DFT results

C (Fd-3m), (100) surface, 19.6 Å slab, cut between atomic planes 0.89 Å apart, reconstructed in a cell of 2.52 × 5.03 Å, for the C atom 0.68 Å below the outermost atom by DFT-r2SCAN → q$_{Bader}$ 0.04 e, shortest C-C interatomic distance 1.507 angstrom
(210) Si surface (Fd$\bar{3}$m, No. 227), 18.2 Å slab, with a stepped cut in a cell of 6.66 × 10.18 Å at 103°, for the outermost Si atom by DFT-r2SCAN → q$_{Bader}$ 0.23 e, shortest Si-Si interatomic distance 2.34 angstrom